DFT results

Formula  System  Method  Remark  Result
B-ditantalum pentoxide  substitutional boron on the oxygen site, 8f position, CN = 2 (Ta), average neighbour distance 1.92 Å  r²SCAN  -  distance from the B atom to its nearest neighbour, O (charge +5) 1.41 Å; displacement of the B atom from the lattice site (charge +5) 2.24 Å; distance from the B atom to its nearest neighbour, O (charge +3) 1.37 Å; displacement of the B atom from the lattice site (charge +3) 1.66 Å; distance from the B atom to its nearest neighbour, O (charge 0) 1.37 Å; displacement of the B atom from the lattice site (charge 0) 1.23 Å
B4 zinc monoxide  substitutional boron on the oxygen site  DD-RSH-CAM  this charge state isn't settled  distance from the B atom to its nearest neighbour, O (charge +5) 1.37 Å; displacement of the B atom from the lattice site (charge +5) 3.07 Å; displacement of the B atom from the lattice site (charge +3) 3.10 Å